MgPbF6 [#148] | DFT-PBEsol (remark: without LO-TO splitting) | maximum zone-center phonon frequency (no LO-TO splitting) 549 1/cm
AgCs2AlF6 [#225] | DFT-r2SCAN (remark: without LO-TO splitting) | maximum zone-center phonon frequency (no LO-TO splitting) 542 1/cm
AgHgPTe4 [#7] | DFT-r2SCAN (remark: without LO-TO splitting) | maximum zone-center phonon frequency (no LO-TO splitting) 336 1/cm
InAl4P4Sb [#160], under uniaxial strain of +3% in the [11-20] direction | DFT-PBEsol (remark: without LO-TO splitting) | maximum zone-center phonon frequency (no LO-TO splitting) 441 1/cm
LaPdCuZn [R3m], -2.4% biaxial strain in the (11-20) plane | DFT-HSE06 (remark: without LO-TO splitting) | maximum zone-center phonon frequency (no LO-TO splitting) 200 1/cm
YAgSSe [#35], under uniaxial strain of +0.75% in the [010] direction | DFT-PBEsol (remark: without LO-TO splitting) | maximum zone-center phonon frequency (no LO-TO splitting) 301 1/cm
Ca3NSb [P63/mmc] | DFT (LDA) (remark: without LO-TO splitting) | maximum zone-center phonon frequency (no LO-TO splitting) 620 1/cm
FeIn3 [#136] | PET-OMat-S (machine-learned potential) (remark: without LO-TO splitting) | maximum zone-center phonon frequency (no LO-TO splitting) 251 1/cm